| Crystal | Symmetry | Case | Theory | Theoretical smallest direct gap [eV] |
|---|---|---|---|---|
| CsO4Br | F-43m | on the lattice of CsO4Cl | HSE | 5.680 |
| ZnScAlSSe3 | P1 | - | mBJ | 2.968 |
| InAl2N3 | P3m1 | under 3 GPa pressure | DSH | 2.735 |
| Mg3HgTe4 | P-43m | +1.5% uniaxial strain along [001] | r²SCAN+D3(BJ) | 1.551 |
| ordered GaP0.75As0.25 | P3m1 | - | rVV10 | 0.930 |
| RbMgSbBr6 | P312 | - | r²SCAN | 3.358 |
| PbSi4C5 | R3m | - | HISS | 2.404 |
| Rb2AuCl | P4/mmm | - | HSE12s | 2.796 |
| ordered BeZnSe0.5Te1.5 | Cm | - | DD-r²SCANH | 2.782 |
| ordered Cd0.6Mg0.4Se0.2Te0.8 | I-4m2 | - | r²SCAN | 1.583 |
| Ga2AlAs3 | I-4m2 | +2% biaxial strain in (001), no Poisson relaxation | GLLB-SC | 1.165 |
| ScInAl2O6 | P-3m1 | under 4 GPa pressure | rMS-RPBEl | 3.465 |